{"compound": "a-HfO2 functionalized with OH at 6.7 groups/nm²", "system": "C atom (bonded to H, N and C; one of 2 alike) of intact adsorbed pyridine, coverage = 0.84/nm2", "method": "HSE06 ΔSCF on r2SCAN+rVV10 geometries", "remark": "not checked against measurements; one small patch, and a learned potential made the glass", "core-level C 1s binding-energy shift (relative to C bonded to H, N and C in gaseous pyridine) [eV]": -0.79}
{"compound": "CH3-terminated amorphous SiO2 (4.1 Si-CH3 nm⁻²)", "system": "C atom (in C2H4O; bonded to H, O and C, and to C of the surface) of reacted MeCHO (turned into C3H7O (with CH3 from the slab, on Si)), coverage = 0.69/nm2", "method": "PBEsol ΔSCF on r2SCAN+rVV10 geometries", "remark": "not checked against measurements; one small patch, and a learned potential made the glass; other products may be lower", "core-level C 1s binding-energy shift (relative to C bonded to H, O and C in gaseous MeCHO) [eV]": -2.79}
{"compound": "(2×2)-O/Ru(0001) (0.25 ML, hcp hollow)", "system": "C atom (bonded to 3 H and N; one of 3 alike) of intact adsorbed AlH3(NMe3), coverage = 0.99/nm2", "method": "RPBE ΔSCF on r2SCAN+rVV10 geometries", "remark": "not checked against measurements; at best metastable, as a reacted form is lower; the hole is probably overscreened in this small cell", "core-level C 1s binding-energy shift (relative to C bonded to 3 H and N in gaseous AlH3(NMe3), after adding the adsorbate-free surface's work function) [eV]": -1.18}
{"compound": "amorphous Al2O3 with 7.2 OH per nm²", "system": "C atom (in CH2O; bonded to 2 H and O, and to O of the surface) of reacted HCHO (turned into CH3O2 (with OH from the slab, on Al)), coverage 0.90 per nm²", "method": "r2SCAN ΔSCF on r2SCAN+rVV10 geometries", "remark": "not checked against measurements; one small patch, and a learned potential made the glass; the surface is metastable, as it has a lower form; other products may be lower", "C 1s binding energy shift relative to C bonded to 2 H and O in gas-phase HCHO [eV]": -1.96, "initial-state part of the C 1s shift (relative to C bonded to 2 H and O in gaseous HCHO) [eV]": -0.26, "final-state (screening) part of the C 1s shift (relative to C bonded to 2 H and O in gaseous HCHO) [eV]": -1.70}
{"compound": "Mo(110), with half a layer of O in threefold hollows (2×1)", "system": "C atom (in C2H5Zn; bonded to 3 H and C) of reacted ZnEt2 (split into C2H5Zn (on Mo) and C2H5 (on Mo)), coverage 0.89 per nm²", "method": "RPBE ΔSCF on r2SCAN+rVV10 geometries", "remark": "not checked against measurements; other products may be lower", "ΔBE (C 1s, adsorbate-free surface WF added) vs. C bonded to 3 H and C in DEZn gas [eV]": -1.11}